Computed values

r²SCAN gives trigonal BiO₆TeY (space group P-31c, no. 163) an effective hole mass parallel to the ab plane of 0.65 m0 and a hole effective mass along the c axis of 0.60 m0.

r²SCAN+U+rVV10 gives triclinic Br₆InTl₂V (space group P-1, no. 2) a magnetic moment per atom of 0.00 μ_B/atom.

r²SCAN predicts that orthorhombic Ge₂Ni₂Y₃ (space group Immm, no. 71) has a principal EFG component Vzz at the Ni site of -3.65 ×10²¹ V/m², a η of the EFG at Ni of 0.16, a Ni quadrupolar coupling constant CQ (absolute value) of 14.3 MHz, a maximum nickel nuclear quadrupole resonance (NQR) frequency of 7.17 MHz, a principal EFG component Vzz at the Ge site of 3.53 ×10²¹ V/m² and a η of the EFG at Ge of 0.64.

HSE06 gives monoclinic PuRb₂S₄U (space group P2/m, no. 10) a calculated minimum direct energy gap of 0.64 eV.

r²SCAN gives Ag4Au2In3 (space group P-1) a real relative permittivity (n² − k²) at 633 nm of -19 and an ε″(633 nm) of 17.

r²SCAN gives Ba6Ca2Ru3TaO18 (space group P3m1) an avg. Bader charge (Ba) of 1.62 e, an avg. Bader charge (Ca) of 1.57 e, an avg. Bader charge (Ru) of 2.05 e, an avg. Bader charge (Ta) of 2.91 e and an avg. Bader charge (O) of -1.22 e.

r²SCAN predicts that monoclinic Au₂Ba₂Ca₃ (space group C2/m, no. 12) has a principal EFG component Vzz at the Ba site of -8.28 ×10²¹ V/m², a η of the EFG at Ba of 0.21, a Ba quadrupolar coupling constant CQ (absolute value) of 47.2 MHz and a maximum barium nuclear quadrupole resonance (NQR) frequency of 23.8 MHz.

r²SCAN+U gives rhombohedral Am₃Mn₂O₁₄Sb₃ (space group R-3m, no. 166) a me* in the ab plane of 6.6 m0 and an electron effective mass along the c axis of 4.2 m0.

r²SCAN gives monoclinic Ca₃Ge₄Pd₇ (space group C2/m, no. 12) a calculated E_gap of 0.00 eV.

r²SCAN gives monoclinic FeMn₃Zr₂ (space group C2, no. 5) an intraband plasma frequency of 1.97 eV, a square root of the mean-square Fermi velocity of 1.56 ×10⁵ m/s, a resistivity–mean free path product (ρλ) of 20.9 ×10⁻¹⁶ Ω m², a minimum unscreened plasma frequency of 1.88 eV, a largest principal value of ωp of 2.07 eV and a ρ × λ (best axis) of 19.7 ×10⁻¹⁶ Ω m².

r²SCAN+rVV10 predicts that monoclinic C₁₂H₁₉BiN₂O₄S (space group Pc, no. 7) has a CBM effective mass of 6.30 m0.

r²SCAN gives tetragonal AuCFeY₂ (space group P4/mmm, no. 123) a shear elastic modulus of 58.8 GPa, a Young's modulus of 150 GPa, a negative ratio of transverse to axial strain of 0.27, a density ρ of 7.93 g/cc, a bulk modulus of 109 GPa and an elastic anisotropy index Aᵁ of 0.83.

r²SCAN gives orthorhombic AlBa₃FO₄ (space group Pnma, no. 62) a CBM effective mass of 0.95 m0.

HSE06 gives orthorhombic HLiO₇SrTa₂ (space group Ama2, no. 40) a calculated E_gap of 3.88 eV.

r²SCAN predicts that tetragonal Ag₅Ba₂Ga₃ (space group P-4m2, no. 115) has an unscreened Drude ħω_p of 4.04 eV, a lowest principal unscreened plasma frequency of 2.87 eV, a first (lowest) plasmon energy of 8.95 eV, a −Re(ε)/Im(ε) at a wavelength of 633 nm of 0.82, a fraction of incident sunlight absorbed by an opaque specimen of 34 % and a VLT (10 nm film) of 29 %.

r²SCAN predicts that orthorhombic NiSn₄ (space group Ccce, no. 68) has a mean Bader basin volume V_Bader of Ni of 15.1 Å3 and a mean Bader basin volume V_Bader of Sn of 24.8 Å3.

r²SCAN gives orthorhombic Ca₂La₃Mg₃ (space group Immm, no. 71) a heat of formation of -0.05 eV/atom.

r²SCAN gives hexagonal GaSn₂Y₆ (space group P-62m, no. 189) an avg. Bader charge (Y) of 1.28 e, an avg. Bader charge (Ga) of -2.79 e and an avg. Bader charge (Sn) of -2.44 e.

r²SCAN predicts that tetragonal Al₂IrRh (space group P4/mmm, no. 123) has a ρλ figure of merit along the worst transport axis of 20.3 ×10⁻¹⁶ Ω m².

r²SCAN gives Sc2ZnAl2 (space group C2/m) a shear elastic modulus of 43.1 GPa, a Young's modulus of 110 GPa, a negative ratio of transverse to axial strain of 0.27, a density ρ of 3.64 g/cc, a bulk modulus of 77.8 GPa and an elastic anisotropy index Aᵁ of 2.3.

r²SCAN+rVV10 gives Cr2ZrTe4 (space group C2/m) a bulk modulus K of 56 GPa.

r²SCAN predicts that monoclinic GeS₄V₂ (space group C2/m, no. 12) has a shear elastic modulus of 44.2 GPa, a Young's modulus of 107 GPa, a negative ratio of transverse to axial strain of 0.21, a density ρ of 3.93 g/cc, a bulk modulus of 60.0 GPa and an elastic anisotropy index Aᵁ of 0.11.

r²SCAN predicts that tetragonal Ag₃F₁₀Fr₄ (space group I4/mmm, no. 139) has a magnetic moment per atom of 0.09 μ_B/atom.

r²SCAN gives orthorhombic RuSbY (space group Pnma, no. 62) a dNN(Ru–Sb) of 2.66 Å and a dNN(Y–Ru) of 2.98 Å.